Computed values

| formula | space group | system | theory | remark | result | measured |
|---|---|---|---|---|---|---|
| In2CrO6 | P-31m, No. 162 | uniaxially strained by +3% along [0001] | DFT-PBEsol | without LO-TO splitting | ω_max(Γ) 725 cm^-1 | - |
| CsBMo2O8 | P-3m1, No. 164 | - | SevenNet-l3i5 (machine-learned potential) | without LO-TO splitting | ω_max(Γ) 1010 cm^-1 | - |
| ScInGaN3 | Imm2, No. 44 | (001) plane strained biaxially by +1.2% | PET-OMat-S (machine-learned potential) | - | cell volume per atom 14.2 A^3/atom | - |
| Cu2Sc3GaO8 | R-3m | +3% biaxial strain in the (11-20) plane | DFT-PBE | - | cell volume per atom 12.2 A^3/atom | - |
| Y2O3 (yttrium oxide) | P6/mmm, No. 191 | P-62m symmetry prior to optimization | DFT-PBEsol | - | ε(0) 11.1 | Y2O3 (Ia-3): static permittivity = 15 (approximate value) |
| Hf2TiNiSi4 | Pm | - | DFT-PBEsol | - | density of states within about 0.2 eV of the Fermi energy 0.492 states/eV per atom | - |
| HfNbCN | R3m, No. 160 | - | DFT-PBEsol | - | cell volume per atom 11.3 A^3/atom | - |
| MnNbF7 | P2_1/m, No. 11 | - | PBE+U | - | unit-cell parameter a 5.421 angstrom; b-axis length 8.065 angstrom; c-axis length 5.729 angstrom; conventional-cell β 93.90 ° | - |
| ZrSiC2 | P63mc | - | DFT-PBEsol | - | calculated minimum vertical band gap 0.641 eV | - |
| CdCl2 (cadmium chloride) | - | atomically thin sheet | HSE06@PBE | - | EA 3.83 eV | - |
| ordered Sn1.5Ge1.5N4 | C2, No. 5 | - | PET-MAD-S 1.6 (machine-learned potential) | - | cell volume per atom 13.1 A^3/atom | - |
| BaCaRuO4 | I4mm, No. 107 | - | vdW-DF-cx | doubtful: it includes the strain energy of another functional's geometry | E_f -2.21 eV atom⁻¹ | - |
| Al | Fm-3m | at 6 GPa | DFT-PBEsol | - | density of states within about 0.2 eV of the Fermi energy 0.362 states/eV per atom; mean Fermi velocity ⟨vF⟩ 14.83 10⁵ m/s | - |
| LaCeH6 | R-3m | - | MACE-MPA-0 (machine-learned potential) | - | lowest zone-center optical phonon frequency (negative if imaginary) 84.24 cm^-1 | - |
| In5AlP6 | P-4m2, No. 115 | uniaxially strained by +1.2% along [001] | WC | - | hole effective mass mh* harmonically averaged over directions 0.140 m_0 | - |
| Bi2TiFeO6 | Amm2, No. 38 | - | rVV10+U | - | net spin moment 0.40 Bohr magnetons per atom | - |